Calculated properties

crystal & symmetry & system & functional & defect's formation energy in mid-gap, under the growth that favours it [eV] \\
\hline
Li$_{6}$ZnO$_{4}$ & #137 & vacancy on the lithium sublattice ($\mathrm{V_{Li}}$) & the study of a defect (r2SCAN+rVV10, against HSE06's band edges, with one trapped carrier's self-interaction removed) & -0.10 \\
Mg$_{2}$TeSe & #160 & substitutional thallium on the magnesium site ($\mathrm{Tl_{Mg}}$) & the study of a defect (r2SCAN+rVV10, against HSE06's band edges, with one trapped carrier's self-interaction removed) & 0.86 \\
Tl$_{2}$Re$_{3}$Se$_{6}$ & #15 & substitutional arsenic on the selenium site ($\mathrm{As_{Se}}$) & the study of a defect (r2SCAN+rVV10, against HSE06's band edges) & 0.09 \\
BeZnGe2As4 & I-42m & Al on Ge's site & the study of a defect (r2SCAN, against HSE06's band edges) & 0.18 \\